Simulation summary

According to ωB97X-D3(BJ), gaseous ClF5⁻ (doublet, anion of: chlorine pentafluoride) has a Hirshfeld partial charge on chlorine of 0.45 e, a lowest F Hirshfeld atomic charge of -0.30 e, a most positive F net atomic charge by Hirshfeld partitioning of -0.29 e, a spin population (Hirshfeld) of the chlorine atom of 0.27, a lowest Hirshfeld spin population on a single F atom of 0.03 and a highest Hirshfeld atomic spin density on any F atom of 0.59.